CaHf(PO4)2 (P-3m1) / DFT-r2SCAN / nearest neighbours (P–O) 1.49 Å / nearest neighbours (Hf–O) 2.05 Å / nearest neighbours (Ca–O) 2.56 Å
Ca2MgGe2O7 (P-421m) / DFT-r2SCAN / nearest neighbours (Ge–O) 1.72 Å / nearest neighbours (Mg–O) 1.92 Å / nearest neighbours (Ca–O) 2.40 Å
Na4MgU3N8 (R-3m) / DFT-r2SCAN / nearest neighbours (U–N) 2.17 Å / nearest neighbours (Mg–N) 2.35 Å / nearest neighbours (Na–N) 2.54 Å
LiGeF5 (C2/c) / DFT-r2SCAN / nearest neighbours (Ge–F) 1.77 Å / nearest neighbours (Li–F) 1.86 Å
CaIn2CrF6 (Pmmn) / r2SCAN+U / nearest neighbours (Cr–F) 1.96 Å / nearest neighbours (Ca–F) 2.21 Å / nearest neighbours (In–F) 2.33 Å
Cs2Sm2ZrS6 (C2/m) / r2SCAN+rVV10 / nearest neighbours (Zr–S) 2.60 Å / nearest neighbours (Sm–S) 2.79 Å / nearest neighbours (Cs–S) 3.45 Å
YRhPdZn (F-43m) / DFT-r2SCAN / nearest neighbours (Rh–Zn) 2.80 Å / nearest neighbours (Y–Pd) 2.80 Å / nearest neighbours (Y–Rh) 2.80 Å
RuRh2Al8 (Immm) / DFT-r2SCAN / nearest neighbours (Ru–Al) 2.54 Å / nearest neighbours (Rh–Al) 2.55 Å
C9H8ClNO3 (P-1) / r2SCAN+rVV10 / nearest neighbours (H–O) 1.02 Å / nearest neighbours (C–H) 1.08 Å / nearest neighbours (C–O) 1.23 Å / nearest neighbours (C–N) 1.28 Å / nearest neighbours (C–C) 1.38 Å / nearest neighbours (O–N) 1.38 Å
CuAuGa (Ama2) / DFT-r2SCAN / nearest neighbours (Cu–Ga) 2.65 Å / nearest neighbours (Au–Ga) 2.67 Å
FrSnP (P63mc) / r2SCAN+rVV10 / nearest neighbours (Sn–P) 2.66 Å / nearest neighbours (Fr–P) 3.50 Å
Ba4SnSb (I41/amd) / DFT-r2SCAN / nearest neighbours (Ba–Sn) 3.60 Å / nearest neighbours (Ba–Sb) 3.62 Å